Task: estimate the r2SCAN result for Ba₃O₉Rh₂Y (P3̄m1).
Answer: bulk modulus 153 GPa

Task: estimate the r2SCAN+U result for F₁₁Fe₆O (P1).
Answer: bulk modulus 114 GPa

Task: estimate the r2SCAN result for Al₄Ni₅Sc (P4/mmm).
Answer: bulk modulus 160 GPa

Q: What does r2SCAN give for KCrP2S7 (C2)?
A: The bulk modulus is 21 GPa.

Task: estimate the r2SCAN result for AlGaY₄Zn₂ (R3̄m).
Answer: bulk modulus 68 GPa

Q: What does r2SCAN give for GeInLiO₄ (Pnma)?
A: The bulk modulus is 104 GPa.

Q: What does r2SCAN give for Hf2FeNi9 (P4/mmm)?
A: The bulk modulus is 202 GPa.

Task: estimate the r2SCAN result for Au₂Ga₂Mg₂Y (R3̄m).
Answer: bulk modulus 80 GPa

Q: What does r2SCAN give for FeRh₄TiZn₂ (P4/mmm)?
A: The bulk modulus is 211 GPa.

Q: What does r2SCAN give for CuRhZn₂ (P4/mmm)?
A: The bulk modulus is 167 GPa.

Task: estimate the r2SCAN+rVV10 result for Sb₂SrTi (R3̄m).
Answer: bulk modulus 58 GPa

Q: What does r2SCAN give for AuGa₅Ti₆ (Immm)?
A: The bulk modulus is 126 GPa.

Task: estimate the r2SCAN result for N₂PdY₂ (I4/mmm).
Answer: bulk modulus 152 GPa

Task: estimate the r2SCAN result for PtRhTaV (Pmmm).
Answer: bulk modulus 237 GPa

Task: estimate the r2SCAN result for AuGeSrZn₂ (I4mm).
Answer: bulk modulus 73 GPa

Q: What does r2SCAN+rVV10 give for GeSb₂Sr₅ (Pnma)?
A: The bulk modulus is 30 GPa.

Task: estimate the r2SCAN result for La4Pt2In5 (P2/m).
Answer: bulk modulus 60 GPa

Task: estimate the r2SCAN result for Ti₅Zn₆Zr (Immm).
Answer: bulk modulus 111 GPa

Q: What does r2SCAN give for beta-NaLiSO4 (P31c)?
A: The bulk modulus is 44 GPa.

Task: estimate the r2SCAN result for F₂N₄Sr₅Ta (Amm2).
Answer: bulk modulus 67 GPa

Q: What does r2SCAN+rVV10 give for KRbS (Pnma)?
A: The bulk modulus is 22 GPa.

Q: What does r2SCAN+rVV10 give for C₂H₆N₄O₄PRb (Fdd2)?
A: The bulk modulus is 31 GPa.

Task: estimate the r2SCAN+rVV10 result for Se₄Sn₅Te (I4).
Answer: bulk modulus 39 GPa

Q: What does r2SCAN give for Au₈Sn₃Sr₃ (Pnnm)?
A: The bulk modulus is 73 GPa.